Computed values

SrPtIn₄ in Cmcm, No. 63 (temperature: 800) was studied in PET-MAD, by classical dynamics, where its mean linear thermal expansion from 300 K to 800 K in dynamics under a universal potential equals 21.0 10⁻⁶/K.